Computed values

We ran HSE06 on trigonal MgHg2Zn3Te6 (space group P3m1) (ε_biax = -2.4% in the (10-10) plane) and found that its calculated E_g (direct) is 1.142 eV, its hole eff. mass (directional harmonic avg.) is 0.256 m_0, its ΔE vs. the undeformed cell is 9.027 meV/atom and its direction-averaged in-plane stress σ_ip (positive for tension) is -1.863 GPa. When Sn8S4SeTe3 (space group C2/m) (+2% uniaxial strain along [001]) is calculated with MACE-MPA-0 (machine-learned potential), the ΔE vs. the undeformed cell is 1.224 meV/atom and the applied uniaxial stress (σ > 0 for tension) is 0.708 GPa. When trigonal Zn7BeSe7Te (space group P3m1) is calculated with HSE06, the formation energy from the elements is -0.80 eV per atom. We ran PET-MAD-S 1.6+D3(BJ) (machine-learned potential) on triclinic AgCuGa2Te3Se (space group P1) (P1-ordered, unlike-pair fraction 50%) and found that its formation energy from the elements is -0.32 eV per atom. When hexagonal Co3Ge (space group P63/mmc) is calculated with r2SCAN, the electronic DOS in a window of about ±0.2 eV centered on the Fermi energy is 0.948 states/eV per atom, the spin polarisation near the Fermi level is -55.62 % and the highest spin magnetic moment among all atomic sites is 1.543 μ_B. We ran HSE06 on chalcopyrite CuGaSe2 (space group I-42d) (+0.8% biaxial strain in the (110) plane) and found that its calculated E_g (direct) is 1.381 eV, its median optical transition energy E_med is 5.826 eV, its ΔE vs. the undeformed cell is 1.143 meV/atom and its direction-averaged in-plane stress σ_ip (positive for tension) is 0.975 GPa. Measurements on unstrained CuGaSe2 (chalcopyrite, I-42d) find a band gap of 1.68 eV. We ran HSE06 on orthorhombic La3FeO6 (space group Cmc21) and found that its net magnetic moment μ is 0.50 μ_B/atom. When CoCu2Al3 (space group P-3m1) (on the lattice of PtCu2Al3) is calculated with vdW-DF-C09, the electronic DOS in a window of about ±0.2 eV centered on the Fermi energy is 0.318 states/eV per atom. We ran LDA on orthorhombic In2Te (space group Fmm2) and found that its calculated bandgap energy is 0.00 eV. We ran PBEsol on tetragonal CaPdBN (space group P4/nmm) (remark: without LO-TO splitting) and found that its ω_max(Γ) is 1343 1/cm. When rhombohedral KIrTe2 (space group R-3m) is calculated with HSE06, the calculated bandgap energy is 1.52 eV. We ran HSE06 on triclinic SrAs2Se3S (space group P1) (P1-ordered, unlike-pair fraction 36%) and found that its calculated bandgap energy is 1.82 eV.